{"compound": "amorphous indium gallium zinc oxide with an atomic ratio of In:Ga:Zn = 3:2:1", "system": "O atom (bonded to 3 In and 1 Ga at 1.86 to 2.32 Å), quenched, defect-free, sample ID 6", "method": "r2SCAN with semicore states", "remark": "such values missed their lab check; a learned potential made the glass", "NQCC C_Q for ¹⁷O [MHz]": -3.59}